With DFT-PBEsol, we obtain for the (100) surface of CaAlSi (calcium aluminum silicide) in I4_1md, #109 (6.3 Å thick film) a mean distance to the nearest neighbour of 2.657 Å, a distance between the film's outermost nuclei of 4.623 Å and a shortest distance between two atoms of 2.417 Å.